Simulation summary

Within DFT (r2SCAN), tetragonal HfO2 (P42/nmc) (ε_xx = ε_yy = 0% referred to the polar phase's (011) plane, this phase's own lowest-energy orientation) (remark: the same calculation in r2SCAN+rVV10 missed its lab check) is found to have a relative energy (polar Pca2_1 film = 0) of 85.0 meV per formula unit.

polar o-HfO2 with 6.25% of the cations replaced by Al and 1.56% of the O sites left vacant as compensation (epitaxially strained to the (111) plane of the polar phase at 0% biaxial strain, in its own lowest-energy orientation, single Hf30Al2O63 SQS) was studied in DFT-PBEsol (remark: not checked against measurements), where its relative energy (polar Pca2_1 film = 0) equals 0.0 meV per formula unit.

Within DFT (r2SCAN), the tetragonal (P42/nmc) phase of ZrO2 doped with Gd on 6.25% of cation sites, with 1.56% of the O sites vacant for charge compensation (epitaxially strained to the (001) plane of the polar phase at +2% biaxial strain, in its own lowest-energy orientation, single Zr30Gd2O63 SQS) (remark: the same calculation in r2SCAN+rVV10 missed its lab check; the tetragonal cell is distorted, and is tetragonal only on average) is found to have a relative energy (polar Pca2_1 film = 0) of -1.9 meV per formula unit.

Within DFT (r2SCAN), Sc-doped m-ZrO2 (P21/c), 6.25 cat% Sc, with 1.56% compensating O vacancies (epitaxially strained to the (111) plane of the polar phase at -1% biaxial strain, in its own lowest-energy orientation, single Zr30Sc2O63 SQS) (remark: not checked against measurements; the monoclinic phase is strongly distorted) is found to have a relative energy (polar Pca2_1 film = 0) of 9.5 meV per formula unit.